First-principles data

Q: What does r²SCAN give for BeAlBO4 (space group Pnma, orthorhombic)?
A: The volumetric mass density is 3.58 g/cm3, the ΔE vs. competing phases is 110 meV atom⁻¹ and the crystal binding energy relative to isolated atoms is 6.42 eV/atom.

Q: What does r2SCAN+rVV10 give for TlFeTe2 (space group P21/c, monoclinic)?
A: The volumetric mass density is 6.83 g/cm3 and the crystal binding energy relative to isolated atoms is 3.24 eV/atom.

Task: estimate the HSE result for InVO4 (space group Cmcm).
Answer: calculated E<sub>g</sub> (direct) 4.70 eV

Task: estimate the r2SCAN+U result for trigonal Ni<sub>2</sub>Rh<sub>2</sub>O<sub>5</sub> (space group P-3).
Answer: calculated E<sub>g</sub> (direct) 1.21 eV

Q: What does r²SCAN give for hexagonal iron(III) fluoride (space group P6/mmm)?
A: The heat of formation is -2.60 eV/atom.
As measured, FeF3 (R-3c) has a formation enthalpy of -1042 kJ/mol (298 K).

Task: estimate the r2SCAN+U result for triclinic CaAg<sub>2</sub>VO<sub>4</sub> (space group P1).
Answer: volumetric mass density 5.30 g/cm3, ΔE vs. competing phases 31 meV atom⁻¹ and density of states at the Fermi level 0.04 per eV per atom

Q: What does GGA-PBEsol give for the monoclinic CrAl<sub>4</sub>C<sub>4</sub> (001) surface (space group P2<sub>1</sub>/m)?
A: The surface formation energy is 1.16 J/m2.

Task: estimate the r²SCAN result for AlF3 (space group R3m).
Answer: volumetric mass density 2.64 g/cm3, ΔE vs. competing phases 245 meV atom⁻¹ and crystal binding energy relative to isolated atoms 5.18 eV/atom
In experiments on AlF3 (R-3c), the cohesive energy is 5.53 eV per atom (298 K). In experiments on AlF3 (trigonal, R-3c), the density is 3.1 g/cm³.